Calculated properties

With r2SCAN meta-GGA, we obtain for a (110)-oriented Ti4MoCo3 surface [P4/mmm, No. 123] (remark: on (110), O next to Mo and Ti, H to Co and Ti) an Ea(H2O* dissociation, r2SCAN) of 0.33 eV, a final-state energy for H2O dissociation onto adjacent sites (r2SCAN) of -3.25 eV and a r²SCAN transition state energy for dissociative chemisorption of H2O of -0.57 eV.